Simulation summary

Calculations on the etch step *GaF3 + HCl(g) → *GaF3-Cl + H (on 1 O) (HCl splitting its H-Cl bond) on fluorinated β-Ga2O3(010), with 2.9 terminal F and 8.7 bridging F per nm² (simulation box with 1.37 nm² in-plane area) with RPBE//r2SCAN+rVV10 (remark: not checked against measurements; other bonds change too; the product isn't quite the equation's; the surface is metastable, as it has a lower form) yield a product energy minus the sum of the isolated reactant energies of -0.25 eV.